First-principles data

compound; symmetry; case; functional; γ_surf [J/m2]
potassium copper titanium sulfide (K2Cu2TiS4); P42/mcm, tetragonal; (001) slab; DFT (r2SCAN); 0.34